orthorhombic Ca₃Pt₂Au(100) slab (No. 65), 9.8 Å thick film / AM05 / D(E) averaged from about 0.2 eV below to about 0.2 eV above E_F 0.304 states/eV per atom
wurtzite MgTe, Fe_Mg, 1/24 substitution / PBEsol / net spin magnetisation per cell 4 μB / maximum spin magnetic moment on a single atom 3.257 μB
orthorhombic Ti₂CoNiSi₂(010) slab (No. 26), 13.8 Å thick film / HISS (remark: doubtful: it includes the strain energy of another functional's geometry) / surface energy per unit area 2.9 J/m2
rhombohedral Al₆C₃N₂ (No. 166) / HSE06 / calculated largest spacing between adjacent energy levels near the Fermi level 0.442 eV / calculated energy gap between occupied and unoccupied states 0.442 eV
monoclinic InGa₃AlP₅(010) slab (No. 8), 3.9 Å thick film / PBEsol / ionization potential (IP) 5.7 eV
Bi3InS6 (Cmc21), neutral Bi-on-In antisite, 40-atom cell, from the pure elements / r²SCAN / energy of formation 1.5 eV
cubic ScFe₄Ga (No. 216) / HISS / D(E) averaged from about 0.4 eV below to about 0.4 eV above E_F 0.273 states/eV per atom / DOS spin polarization near E_F -13.08 % / maximum spin magnetic moment on a single atom 3.037 μB
Cs2TaBr4I2 (I4/mmm) / r²SCAN / bulk modulus K 11 GPa